DFT results

| Formula | Theory | Remark | D_0 [eV] |
|---|---|---|---|
| gas-phase dissociation Ir(MeCp)2 → Ir(MeCp) + MeCp | ωB97M-V//ωB97X-D3(BJ) | not checked against measurements | 4.64 |